First-principles data

B1 AgI was studied in DFT-LDA, where its D$_{calc}$ equals 7.599 g/cm^3, its mean NN distance equals 2.949 Å, its length of lattice vector a equals 5.899 Å and its average distance from the I site to its 6 nearest neighbors equals 2.949 Å. In the lab, AgI (phase not stated) shows a density of 5.67 g/cm³ (298 K).

Within DFT (PBE), Cs$_{2}$CuBiCl$_{6}$ (Fm$\bar{3}$m) (pressurized to 4 GPa) is found to have an atomic volume of 27.2 Å³ per atom.

Within PBE+U, Mg$_{2}$NiNb$_{2}$O$_{8}$ (C2/c) is found to have an atomic volume of 11.4 Å³ per atom.

InGaS2 (I222) was studied in DFT (PBE), where its calculated E$_{g}$ (direct) equals 0.206 eV.

rhombohedral Ti2CoMgO6 (R3) was studied in rigid-ion Morse (force field), where its atomic volume equals 10.6 Å³ per atom.

HfZrO4 (P-4m2) (-0.8% biaxial strain in the (001) plane) was studied in GW (G₀W₀@LDA), where its calculated E$_{g}$ (direct) equals 6.196 eV.

NaI (Fm-3m) (-4.5% uniaxial strain along [111]) was studied in DFT (PBE), where its calculated electronic band gap equals 3.45 eV. Experiment gives unstrained NaI (Fm-3m) a band gap of 5.8 eV.

PtAg2H2 (Immm) (+0.75% uniaxial strain along [010]) was studied in PET-MAD-S 1.6 (machine-learned potential), where its atomic volume equals 11.9 Å³ per atom.